molybdenum phosphide (10-10) deposited on diniobium carbide (100) / r2SCAN+rVV10 / work of interfacial separation: 3.61 J m⁻² / shortest interfacial contact distance: 2.45 angstrom / contact potential difference Φ(MoP) − Φ(Nb2C): 1.95 eV
F-43m NbRuSb(100) on P4/nmm BaHCl(001) / r2SCAN+rVV10 / work of interfacial separation: 1.01 J m⁻² / shortest interfacial contact distance: 2.69 angstrom / interface dipole potential: 0.882 eV
magnesium sulfide (100) grown on AlGaN2 (100) [wurtzite (11-20)] / r2SCAN+rVV10 with HSE06 band edges / VBO (MgS − AlGaN2): -0.00768 eV / CBO (MgS − AlGaN2): -0.562 eV
Fm-3m TiN(100) on R-3m Bi2Te2S(0001), fit 2 / r2SCAN+rVV10 / shortest interfacial contact distance: 3.12 angstrom / interface dipole potential: -1.21 eV
N3 Y2 Zr1 in P-3m1, (10-13) face / r²SCAN / surface energy σ: 1.6 J m⁻²
1L-molybdenum sulfide selenide/1L-platinum diselenide / r2SCAN+rVV10 with HSE06 band edges (remark: this method failed a lab check: barrier for holes) / VBO (PtSe2 − MoSeS): 0.423 eV
thorium oxyselenide (001) deposited on silicon (100) / r2SCAN+rVV10 / work of interfacial separation: 0.827 J m⁻² / shortest interfacial contact distance: 2.58 angstrom / interface dipole potential: -0.169 eV
In0.1875Al0.125Ga0.6875As/In0.0625Al0.875Ga0.0625As0.8125Sb0.1875 on GaAs(001) / HSE06 with spin–orbit coupling / CBO (In0.0625Al0.875Ga0.0625As0.8125Sb0.1875 − In0.1875Al0.125Ga0.6875As): 0.174 eV / VBO (In0.1875Al0.125Ga0.6875As − In0.0625Al0.875Ga0.0625As0.8125Sb0.1875): 0.0899 eV / computed band gap E_g of In0.1875Al0.125Ga0.6875As: 1.23 eV / computed band gap E_g of In0.0625Al0.875Ga0.0625As0.8125Sb0.1875: 1.49 eV
1L-WSTe/1L-germanium selenide / r2SCAN+rVV10 / E_b: 20.3 meV/Å² / vertical distance between the layers: 3.56 angstrom / interface dipole energy: -0.142 eV
Fm-3m Au(111) on Ibam SiSe2(110), fit 4 / r2SCAN+rVV10 (remark: this method failed a lab check: work of separation) / work of interfacial separation: 0.347 J m⁻²
P-1 CaGe2O5(100) on P42/nmc ZrO2(101) / r2SCAN+rVV10 / work of interfacial separation: 1.25 J m⁻² / shortest interfacial contact distance: 2.07 angstrom / interface dipole potential: -0.496 eV
PtSTe on PtTe2 / HSE06 with r2SCAN's spin-orbit shift / computed band gap E_g of PtTe2: 0.646 eV / computed band gap E_g of PtSTe: 1.23 eV
In4Sn3O12 (01-1) deposited on Hf2N2S (0001) / r2SCAN+rVV10 / work of interfacial separation: 2.50 J m⁻² / shortest interfacial contact distance: 2.06 angstrom / interface dipole potential: 0.0420 eV
In0.625Ga0.375As0.0625P0.9375/Al0.3125Ga0.6875As on In0.375Al0.625As(001) / HSE06 with spin–orbit coupling / CBO (Al0.3125Ga0.6875As − In0.625Ga0.375As0.0625P0.9375): 0.150 eV / VBO (In0.625Ga0.375As0.0625P0.9375 − Al0.3125Ga0.6875As): -0.305 eV / computed band gap E_g of In0.625Ga0.375As0.0625P0.9375: 1.43 eV / computed band gap E_g of Al0.3125Ga0.6875As: 1.28 eV
Pd3Te2 (010) deposited on palladium disulfide (001) / r2SCAN+rVV10 (remark: this method failed a lab check: work of separation) / work of interfacial separation: 0.917 J m⁻²
tungsten/indium arsenide (110) Schottky contact / r²SCAN / interfacial energy γ: 1.91 J m⁻²